According to DD-RSH-CAM, ordered InPSTe₂.₅Se₀.₅ (No. 1) has a calculated smallest direct gap of 1.538 eV.
At the HSE06 level, osmium dioxide (No. 205) shows a density of states within about 0.4 eV of the Fermi level of 0.280 states/eV per atom.